First-principles data

CdZnS2 in P63mc, (10-10) surface, 3.5 Å film | HSE06 | theoretical band gap 3.14 eV
trigonal Si<sub>2</sub>CGe in P3m1, (11-20) face, thickness t = 10.3 Å | PBEsol | density of states within about 0.2 eV of the Fermi level 0.192 states/eV per atom
Ta3NbS8, sheet | PET-OMat-S (machine-learned potential) | highest zone-centre vibration of the computed cell 387.3 cm⁻¹
PtCoOSe in R3m, (11-20) surface, 4.6 Å film | PBEsol | mean distance to the nearest neighbour 1.995 Å | distance between the film's outermost nuclei 3.664 Å | shortest distance between two atoms 1.848 Å
α-ditantalum carbide | PBE | density of states within about 0.2 eV of the Fermi level 0.228 states/eV per atom | mean Fermi velocity 4.641 10⁵ m/s
HfZr3Au6In6 in Fmm2, neutral In vacancy (next to 6 Au, 1 Hf, 2 In and 3 Zr), 32-atom cell | revPBE | density of states within about 0.4 eV of the Fermi level 0.678 states/eV per atom
monoclinic ThS<sub>3</sub> in P2<sub>1</sub>/m | MACE-MPA-0+D3(BJ) (machine-learned potential) | shear modulus (Hill average) 18.57 GPa | Young's modulus (Hill average) 49.03 GPa | highest zone-centre vibration of the computed cell 447.2 cm⁻¹ | Poisson's ratio (Hill average) 0.320
tetragonal Na<sub>3</sub>Cl<sub>2</sub>Br in I4/mmm, neutral vacant Cl site, 30-atom supercell, elemental reference states | MACE-MPA-0+D3(BJ) (machine-learned potential) | defect formation energy 3.99 eV
tetragonal WMoO<sub>6</sub> in P4mm, vanadium at the W position, 1 out of 4 | LDA+U (remark: doubtful) | net spin moment of the cell 0.021 μB | largest spin moment on one atom 0.002 μB
orthorhombic Na<sub>5</sub>LiC<sub>6</sub> in Imm2, (010) face, thickness t = 6.1 Å | HSE06@PBE | theoretical band gap 4.59 eV
orthorhombic GaAl<sub>4</sub>As<sub>5</sub> in Imm2 | PBE+D3 | volume 23.3 Å³ per atom
orthorhombic tin(II) oxide in Pmn2<sub>1</sub>, 2D form, 3 monolayers | PBE+D3(BJ) | cleavage energy 0.42 J/m²
monoclinic Zn<sub>2</sub>GeSiN<sub>4</sub> in Pc | MACE-MPA-0 (machine-learned potential) | bulk modulus 180 GPa
trigonal Sr<sub>3</sub>Cd<sub>2</sub>InAl<sub>6</sub>Sb<sub>3</sub> in P31m | PBE+rVV10L | density of states within about 0.4 eV of the Fermi level 0.326 states/eV per atom
gallium germanium telluride, 2D form | PBEsol | lattice constant a 4.050 Å | height between the outermost atoms 8.220 Å
InGaAlAs3 in P3m1, (11-20) surface, 8.3 Å film | PBEsol+D3 (remark: doubtful: it includes the strain energy of another functional's geometry) | surface energy 0.77 J/m²